Simulation summary

Task: estimate the r²SCAN result for sodium arsenide (P6₃/mmc).
Answer: density ρ 2.42 g cm⁻³, ΔE vs. competing phases -243 meV/atom and cohesive energy 2.08 eV atom⁻¹
When it is measured, the density is 2.328 g/cm³ (hexagonal).

Q: What does r²SCAN give for Sr2PdPtP2 (Imm2)?
A: The density ρ is 6.91 g cm⁻³, the ΔE vs. competing phases is 20 meV/atom, the cohesive energy is 4.53 eV atom⁻¹ and the electronic density of states at the Fermi level N(EF) is 0.41 per eV per atom.

Task: estimate the HSE06+D3 result for CdIBr (Pmn2₁).
Answer: calculated Eg (direct) 2.76 eV, density ρ 5.67 g cm⁻³ and ΔE vs. competing phases 37 meV/atom

Task: estimate the r²SCAN+rVV10 result for Li8Ta2O5F4 (P2/m).
Answer: volume 8.6 Å³/atom

Task: estimate the PBEsol result for Au₂Ga₂Te (I4/mmm).
Answer: E_form -0.09 eV atom⁻¹

Task: estimate the r²SCAN, from the optical spectrum result for Mg₃B₂ (P6₃/mmc) (wavelength: 830, thickness: 10).
Answer: intraband plasma frequency 5.22 eV

Q: What does a learned potential, quasi-harmonic to first order, on a structure that the potential relaxed and DFT didn't give for Ca₄Rh₆TlP₆ (Im-3m)?
A: The MLIP-predicted CLTE at T = 300 K, averaged over the three axes is 12.7 10⁻⁶/K, the mean linear thermal expansion coefficient from 300 to 1000 K predicted by a machine-learning potential is 13.4 10⁻⁶/K, the MLIP-predicted mode-averaged Gruneisen parameter at T = 300 K is 1.58, the thermal pressure coefficient αK_T at 300 K (MLIP) is 3.47 MPa/K, the MLIP-predicted coefficient of thermal expansion αa at 300 K is 12.7 10⁻⁶/K and the b-axis CTE at 300 K (ML potential) is 12.7 10⁻⁶/K.

Task: estimate the r²SCAN+rVV10 with independent particles and HSE06's gap, where absorption reaches 1 per μm result for NaAg₃Te₄ (Pnma) (remark: by direct transitions alone, 0.30 eV above the indirect gap).
Answer: E(α = 1 μm⁻¹) 1.28 eV

Task: estimate the r²SCAN+rVV10 result for beta-LZC (C2/m).
Answer: E_form -2.17 eV atom⁻¹

Q: What does r²SCAN+rVV10 give for Ba₂PbI₆ (Immm)?
A: The net spin moment is 0.00 μB/atom.

Q: What does r²SCAN give for Ca3Y5P4 (P4/mmm)?
A: The net spin moment is 0.00 μB/atom.

Task: estimate the r²SCAN result for NbO(PO4) (P4/n).
Answer: ε∞ 3.81, min. optical phonon freq. (Γ point) 69 1/cm, wavenumber of the highest vibrational mode at the Brillouin zone center with TO–LO splitting 1227 1/cm and average frequency of the IR-active modes 335 1/cm